Simulation summary

Crystal & Space group & Functional & Remark & Result \\
\hline
rhombohedral V2GeO & #160 & DFT-HSE06 & doubtful: the cell isn't fully relaxed & electronic density of states near the Fermi level (within about 0.2 eV) 0.505 states/eV per atom; average v_F 1.958 10⁵ m/s \\
orthorhombic NiAsSe & #31 & DFT-r2SCAN & - & electronic density of states near the Fermi level (within about 0.2 eV) 0.549 states/eV per atom \\